Calculated properties

orthorhombic LuScNi2Ga4 (space group Amm2) by optB88-vdW (remark: doubtful: it includes the strain energy of another functional's geometry) => ScNiGa2–LuNiGa2 mixing energy (Cmcm endmembers as reference) 2.699 meV atom⁻¹